CdIn₂S₄ [I4/m, No. 87]
functional: DFT-HSE06
a: 7.486 Å
c-axis length: 6.701 Å
crystallographic density D_x: 4.159 g/cc
average nearest-neighbor distance: 2.508 Å
mean interatomic distance between indium and its 4 nearest neighbouring atoms: 2.488 Å
experiment: CdIn2S4 (Fd-3m): density 5 g/cm³

CdS₅SeZn₅ [P3m1, No. 156]
functional: r2SCAN+D3(BJ)
m_h* (harmonic average over directions): 0.472 mₑ

HgZn3S3Te [P3m1]
functional: PET-OMAD-S+D3(BJ) (machine-learned potential)
volume: 21.6 Å^3/atom

BaPtWO6 [P312]
functional: PET-OMat-S (machine-learned potential)
volume: 16.0 Å^3/atom

Ca₃N₆TiZr₂ [C2/m, No. 12]
functional: DFT-r2SCAN
m_h* (harmonic average over directions): 0.400 mₑ

AlGa₃P₃Sb [R3m, No. 160], on the lattice of Ga3AlAs3Sb
functional: HISS
calculated minimum direct energy gap: 0.842 eV

AgAl₄Cu [P4/mmm, No. 123]
functional: r2SCAN+D3(BJ)
N(E) within ~0.2 eV of E_F: 0.238 states/eV per atom

CuO₄Sn₃ [Amm2, No. 38]
functional: rVV10
bulk modulus B_0: 35 GPa

AlInN₄Sc₂ [Cmmm, No. 65], -3% biaxial strain in the (100) plane, other dimensions held
functional: DFT-HSE06
calculated band-gap energy: 1.88 eV

AlGaNSb [Pmn2₁, No. 31]
functional: DFT-PBEsol
lowest optical-branch frequency at the BZ center (negative for an imaginary mode): 37.05 cm⁻¹

CsO₈S₂Sc [P3̄m1, No. 164], on the lattice of RbScS2O8
functional: DFT (LDA)
remark: without LO-TO splitting
highest phonon wavenumber at q = 0 (without LO–TO splitting): 1308 cm⁻¹

YTiPdCu [F-43m]
functional: DFT-r2SCAN
magnetization M: 0.46 μB per atom